DFT results

r2SCAN run on ordered Cd₀.₂₅Zn₀.₇₅Se (space group P4̄3m) finished: r2SCAN electronic dielectric constant = 6.45
r²SCAN+D4 run on Br2 Hf1 S2 (space group C2/m) finished: atomic volume = 26.4 Å3/atom
r2SCAN run on scandium copper aluminum germanide Sc₃CuAl₃Ge₂ (space group P6̄2m) finished: modulus of rigidity (G) = 67 GPa, modulus of elasticity = 165 GPa
r2SCAN run on dimolybdenum carbide(110) (space group Pbcn) finished: surface energy σ = 2.99 J m-2
r²SCAN+rVV10 run on P2 Se6 Sr2(100) (space group P2₁/c) finished: surface energy σ = 0.35 J m-2
r2SCAN run on intermetallic HfMnCo₄(100) (space group F4̄3m) finished: WF = 4.21 eV
Boltzmann equation in r²SCAN+rVV10 run on strontium zirconium selenide (space group Pnma) finished: relative coherence contribution to the lattice thermal conductivity at 300 K (BTE, r2SCAN) = 13.00 %, lattice thermal conductivity anisotropy ratio κ_max/κ_min at 300 K (BTE, r2SCAN) = 2.97, worst-direction phonon thermal conductivity k_ph at 300 K (Boltzmann transport, r2SCAN) = 1.01 W/(m·K), mean phonon Γ/ω at 300 K (r2SCAN BTE) = 2.20 %, isotropic average of the lattice thermal conductivity tensor at 300 K (Boltzmann transport, r2SCAN meta-GGA) = 1.73 W/(m·K)
HSE06 run on Cu2 Se1 Sn1 Te3 Zn1 (space group P1) finished: calculated direct gap E_g^dir = 0.70 eV, calculated band gap with SOC = 0.44 eV
r²SCAN, from the optical spectrum run on intermetallic Na₂HgPb (space group Cmcm) finished: Drude plasma energy ħω_p = 2.58 eV
r2SCAN run on intermetallic LaPd₂Al₃(112̄1) (space group P6/mmm) finished: surface energy σ = 1.44 J m-2
r2SCAN run on CuIn3P2S2 (space group P-4m2), (001) surface finished: surface energy σ = 0.28 J m-2
HSE06 with spin-orbit coupling, on the junction's k-mesh run on ordered Mg₀.₅Zn₀.₅S (space group P4̄m2) finished: calculated energy gap E_g of the crystal forming the junction (spin-orbit interaction included) = 3.78 eV
r²SCAN+U run on Ba1 Mn2 O7 Si2 (space group C2/c) finished: calculated direct gap E_g^dir = 3.22 eV
r2SCAN run on rhodium tin arsenide Rh₄Sn₃As (space group R3) finished: enthalpy of formation = -0.39 eV/atom
rev-vdW-DF2 run on ikunolite (Bi₄S₃) finished: enthalpy of formation = -0.27 eV/atom
r²SCAN+rVV10 run on lead metasilicate (space group R3̄) finished: phonon mean free path at 50% cumulative lattice thermal conductivity at 300 K (BTE, r2SCAN) = 112.2 nm, r2SCAN-BTE orientationally averaged lattice thermal conductivity at 300 K in the isotopically pure limit = 14.68 W/(m·K), four-phonon scattering fraction for heat-carrying modes at 300 K from the Boltzmann transport equation with r2SCAN = 2.7 %